Q: What does DFT (r2SCAN) give for Ba₄S₃Sr₂Te₃ (space group Cm)?
A: The volume is 36.4 Å³ per atom.

Q: What does hybrid DFT (HSE06) give for CdMgSe₄Zn₂ (space group I-42m)?
A: The volume is 25.3 Å³ per atom.

Task: estimate the r2SCAN+D3(BJ)-ATM result for Cl₆Cs₂Hf (space group Fm-3m).
Answer: volume 31.0 Å³ per atom

Q: What does DFT-PBEsol give for AlBaCuPd (space group R3m)?
A: The volume is 23.2 Å³ per atom.

Q: What does DFT-PBEsol give for NaGaS2 (space group P-3m1)?
A: The volume is 18.5 Å³ per atom.

Q: What does AM05 give for MgSe₂Zn (space group R-3m)?
A: The volume is 19.3 Å³ per atom.

Task: estimate the DFT-PBEsol result for LiSr2CuSb2 (space group P-6m2).
Answer: volume 26.1 Å³ per atom

Task: estimate the r2SCAN+D3(BJ)-ATM result for Ag₂HfZr₃ (space group P4mm).
Answer: volume 20.9 Å³ per atom